Calculated properties

initially bare Ge(100), with buckled dimers (p(2×2)), then modified (added F: 12.5 per nm²), recoil ejection of F from the surface, kick along the outward normal to the F atom, which has 1 F-Ge bond to the surface and is outermost, 1.28 nm² cell at 0 K; r²SCAN; F–Ge bond length to the surface before the recoil: 1.73 Å; Bader charge on the kicked F atom before the kick: -0.63 e
the aqueous cleavage of the In-O bond of In(OH)2(H2O)-OIn(OH)2(H2O) (a cluster model of In2O3) by HF, 3 further explicit waters, etchant at 1 mol/L, a path on which the metal first binds the new group; ωB97M-V/C-PCM//B3LYP-D4 (remark: this method missed its lab check; the metal has fewer neighbors than in many solids, so may react far more easily than its film; the metal may hold too few waters; ωB97M-V's barriers on metals are below measured ones; forms with a further bridge, which can be much lower, were left out); maximum Gibbs energy rise from the reactants or any minimum to a later transition state at 25 °C: 42.5 kJ mol⁻¹; log10 k (Eyring, per bond, k in s⁻¹, 25 °C, 1 M etchant): 5.4
bare NiO(100), etch step SF4(g) → F (on 1 Ni) + SF3 (on 2 Ni and 1 O), with the surface's Ni-O parted (SF4 breaking its S-F bond), 1.38 nm² cell; rev-vdW-DF2//r2SCAN+rVV10 (remark: not checked against measurements; no Hubbard U; the path starts from an adduct; the saddle covers only a later part of the step; the saddle covers only part of the step); activation barrier in the reverse direction: 0.24 eV
reaction Ti(N(CH3)2)3(Cp)* → Ti(cyclo[CCHCHCHCH])(N(CH3)2)3* + H* on Si-terminated C54-TiSi2(111) precovered with 4.4 I per nm², slab cell with a surface area of 1.82 nm²; harmonic transition-state theory on RPBE//rev-vdW-DF2 (remark: the layer rearranges into a higher form than its reference, and a lower one may exist; may be too fast, as any rise to the separated fragments isn't counted); log10 of the reactive sticking probability at 300 °C, assuming no blocking by the layer: -38.9
gaseous RuCp, name: (cyclopentadienyl)ruthenium; G0W0@ωB97X-D3(BJ)//ωB97X-D3(BJ) (remark: not checked against measurements); EB of occupied level 7 (numbered from the HOMO, degenerate levels grouped): 9.6 eV; EB of occupied level 8 (numbered from the HOMO, degenerate levels grouped): 9.8 eV; EB of occupied level 9 (numbered from the HOMO, degenerate levels grouped): 12.6 eV; EB of occupied level 10 (numbered from the HOMO, degenerate levels grouped): 12.9 eV; EB of occupied level 11 (numbered from the HOMO, degenerate levels grouped): 13.8 eV; EB of occupied level 12 (numbered from the HOMO, degenerate levels grouped): 14.0 eV
Ir (space group Fm-3m), adsorbed atomic C on the (111) surface, unreconstructed, with the B step (close-packed, with a triangular microfacet), on the vicinal (332) surface with terraces 12.5 Å wide, one C per 8.1 Å of step; r2SCAN+rVV10 on rescaled PBEsol geometries (remark: this method missed its lab check); energy gain on moving from the preferred terrace site to the preferred step site (positive if more stable at the step): 0.13 eV; step energy change Δβ per unit length (C moved from terrace to step): -16 meV/Å; dilute-limit Boltzmann estimate of log10(best step site occupancy/best terrace site occupancy) at 25 °C: 2.2; dilute-limit Boltzmann estimate of log10(best step site occupancy/best terrace site occupancy) at 200 °C: 1.4; dilute-limit Boltzmann estimate of log10(best step site occupancy/best terrace site occupancy) at 400 °C: 1.0
ordered AlSb0.125As0.875 (space group F-43m), Re incorporated on the Al sublattice (ReAl), site 16e of an ordered alloy, neighbours 3×As and 1×Sb, ⟨d⟩ = 2.49 Å; HSE; nearest-neighbour Re–As distance, charge state +2: 2.41 Å; Re dopant offset from the lattice site at q = +2: 0.09 Å; nearest-neighbour Re–As distance, charge state +1: 2.41 Å; Re dopant offset from the lattice site at q = +1: 0.06 Å; nearest-neighbour Re–As distance, charge state 0: 2.41 Å; Re dopant offset from the lattice site at q = 0: 0.03 Å
Si(100)-(2×1) surface with every surface dimer terminated by one F per atom, etch step (*Si)SiF3 + Br(g) → *Si• + SiBrF3(g) (Br• breaking the last Si-Si back bond; once the site has reacted with 2 F2), 1.18 nm² slab cell; HSE06-D3(BJ)//r2SCAN+rVV10 (remark: this method missed its lab check on barriers; a barrierless path may exist; its electronic state is in doubt; semilocal DFT tends to lower or remove radicals' barriers; without the halogen atom's spin-orbit coupling); transition-state energy vs. reactants at infinite separation: 0.40 eV